First-principles data

A B dopant on a Te site (B_Te) in zinc telluride was studied in r²SCAN+rVV10 with HSE06 band edges, where its ZPL of the conduction-band-to-defect transition (initial charge state -1) equals 1.31 eV, its Franck–Condon shift for electron capture at charge -1 equals 0.13 eV and its spectral width of the emission at T = 300 K (e⁻ capture, initial q = -1) equals 0.19 eV.